{"formula": "beta-Si3N4", "case": "C dopant on a Si site, charge +1, spin 1/2, about Cs symmetry, nucleus: N with 2 Si at 1.72 to 1.73 Å, with the most spin", "xc": "DD-PBE0 on HSE06 geometries", "¹⁴N isotropic hyperfine coupling constant [MHz]": 24.5, "¹⁴N anisotropic hyperfine constant b (A∥ = a + 2b) [MHz]": 37.5, "e²Qq/h (¹⁴N) [MHz]": 5.11, "Voronoi spin population of the atom [electrons]": 0.787}
{"formula": "hexagonal GaN", "case": "N-N pair (N_i–N_i), charge +1, spin 1/2, about C1 symmetry, nucleus: N with 1 N at 1.40 Å and 3 Ga at 1.94 to 2.01 Å, 1.4 Å from the atom with the most spin", "xc": "HSE06 hybrid DFT", "¹⁴N isotropic hyperfine coupling constant [MHz]": -0.70, "¹⁴N anisotropic hyperfine constant b (A∥ = a + 2b) [MHz]": 2.49, "e²Qq/h (¹⁴N) [MHz]": 4.32, "η_EFG": 0.21, "Voronoi spin population of the atom [electrons]": 0.038, "p contribution to the site's PAW-sphere spin magnetisation [electrons]": 0.018}